Calculated properties

## L12 Ni$_{3}$Si (111)/tetragonal AgLaOS (102) interface
r²SCAN+rVV10 with HSE06 band edges results
remark: this method failed a lab check: a barrier's change between two metals on one substrate
φ$_{Bn}$: 1.11 eV
φ$_{Bp}$: 1.28 eV

## AlGaAs$_{2}$ (110)/Cu interface
r²SCAN with HSE06 band edges results
remark: this method failed a lab check: a barrier's change between two contacts on one III–V crystal; this method failed a lab check: a barrier's change between two nitrides or other such compounds on Si or Ge
φ$_{Bn}$: 0.85 eV
φ$_{Bp}$: 0.89 eV

## fcc Cu (111)/monoclinic Ga$_{2}$O$_{3}$ (100) interface
r²SCAN+rVV10 with HSE06 band edges results
remark: this method failed a lab check: a barrier's change between two metals on one substrate
φ$_{Bn}$: 0.56 eV
φ$_{Bp}$: 3.61 eV
lab value: Cu on Ga2O3 (β): Schottky barrier for electrons 1.13 eV (n-type, doping 5-8E18 per cm3, e-beam evaporated contact, ideality factor 1.53, I-V)

## InP (110)/CoAl interface
r²SCAN with HSE06 band edges results
remark: this method failed a lab check: a barrier's change between two contacts on one III–V crystal; this method failed a lab check: a barrier's change between two nitrides or other such compounds on Si or Ge
φ$_{Bn}$: 0.32 eV
φ$_{Bp}$: 1.02 eV

## Au(001) on SrMoO4(001) (scheelite structure)
r²SCAN+rVV10 with HSE06 band edges results
φ$_{Bn}$: 1.54 eV

## 413 MAX phase AlTi$_{4}$N$_{3}$ (0001)/orthorhombic NdRhO$_{3}$ (100) interface
r²SCAN+rVV10 with HSE06 band edges results
remark: this method failed a lab check: a barrier's change between two metals on one substrate; 4f levels left out
φ$_{Bn}$: 0.63 eV
φ$_{Bp}$: 1.64 eV

## GaN (000$\bar{1}$)/Pt$_{2}$Te$_{3}$ interface
r²SCAN with HSE06 band edges results
remark: this method failed its lab check
φ$_{Bn}$: 2.49 eV
φ$_{Bp}$: 0.66 eV

## Ru (0001)/NaF (110) stack
r²SCAN+rVV10 with HSE06 band edges results
φ$_{Bn}$: 3.83 eV

## Zr2Ga on Ge(001)
r²SCAN with HSE06 band edges results
remark: this method failed its lab check
φ$_{Bn}$: 0.46 eV
φ$_{Bp}$: 0.20 eV

## Si (001)/Lu$_{3}$Si$_{5}$ interface, with segregated Sn
r²SCAN with HSE06 band edges results
remark: this method failed its lab check
φ$_{Bn}$: 0.07 eV
φ$_{Bp}$: 1.05 eV

## Pm-3m ZrRu(111) on Pnma InSbS3(001)
r²SCAN+rVV10 with HSE06 band edges results
remark: this method failed a lab check: a barrier's change between two metals on one substrate
φ$_{Bn}$: 0.68 eV
φ$_{Bp}$: 1.47 eV

## hexagonal WN (0001)/pyrochlore Gd$_{2}$Sn$_{2}$O$_{7}$ (110) interface
r²SCAN+rVV10 with HSE06 band edges results
remark: this method failed a lab check: a barrier's change between two metals on one substrate; 4f levels left out
φ$_{Bn}$: 0.95 eV
φ$_{Bp}$: 3.61 eV

## cubic ScPt (110)/orthorhombic ZnGeN$_{2}$ (010) interface
r²SCAN+rVV10 with HSE06 band edges results
remark: this method failed a lab check: a barrier's change between two metals on one substrate
φ$_{Bn}$: 1.43 eV
φ$_{Bp}$: 1.83 eV

## a-BYO$_{3}$ on a GaN substrate
r²SCAN with hybrid band edges results
remark: a learned potential made the glass; this method failed a lab check: barrier for electrons
conduction-edge offset (BYO$_{3}$ minus GaN): 2.70 eV

## Ag (001)/CaTiO$_{3}$ (100) stack
r²SCAN+rVV10 with HSE06 band edges results
φ$_{Bn}$: 0.26 eV

## YSi on c-BN(001)
r²SCAN with HSE06 band edges results
remark: this method failed its lab check
φ$_{Bn}$: 3.30 eV
φ$_{Bp}$: 2.48 eV

## H as an interstitial at the interface of CoSi2(001) on Si(001), sevenfold, 1.69×10¹⁴ per cm²
HSE results
remark: an idealized interface; the same calculation in r2SCAN failed its lab check
electron injection barrier at the contact: 0.67 eV
Schottky barrier height for holes: 0.48 eV

## HfSi on Si(001), with segregated Ga
r²SCAN with HSE06 band edges results
remark: this method failed its lab check
φ$_{Bn}$: 0.51 eV
φ$_{Bp}$: 0.60 eV

## L12 ScRh$_{3}$ (110)/trigonal Cs$_{2}$PtC$_{2}$ (10$\bar{1}$0) interface
r²SCAN+rVV10 with HSE06 band edges results
remark: this method failed a lab check: a barrier's change between two metals on one substrate
φ$_{Bn}$: 0.38 eV
φ$_{Bp}$: 1.14 eV

## Si (001)/CoSi$_{2}$ interface, with segregated B
r²SCAN with HSE06 band edges results
remark: this method failed its lab check
φ$_{Bn}$: 0.81 eV
φ$_{Bp}$: 0.31 eV

## amorphous Nd0.6Sc0.4O1.09N0.27 on GaN
r²SCAN with hybrid band edges results
remark: a learned potential made the glass; this method failed a lab check: barrier for electrons; 4f levels left out
conduction-edge offset (Nd$_{0.6}$Sc$_{0.4}$O$_{1.09}$N$_{0.27}$ minus GaN): 1.12 eV

## 3C-SiC (001)/ScIr$_{2}$ interface
r²SCAN with HSE06 band edges results
remark: this method failed its lab check
φ$_{Bn}$: 0.77 eV
φ$_{Bp}$: 1.45 eV

## La2Ni3 on 6H-SiC(0001)
r²SCAN with HSE06 band edges results
remark: this method failed its lab check
φ$_{Bn}$: 0.95 eV
φ$_{Bp}$: 1.96 eV

## Ga$_{2}$AsP (001)/LaZn$_{5}$ interface
r²SCAN with HSE06 band edges results
remark: this method failed its lab check
φ$_{Bn}$: 0.68 eV
φ$_{Bp}$: 1.13 eV